First-principles data

According to r2SCAN+rVV10, I4/mmm WSi2(110) on R-3 MgTiO3(0001) (remark: this method failed a lab check: work of separation) has a work of separation of 0.771 J/m².
At the r2SCAN+rVV10 level, orthorhombic Fe3C(110)/tetragonal NaMgAs(001) (remark: this method failed a lab check: work of separation) shows a work of separation of 1.02 J/m².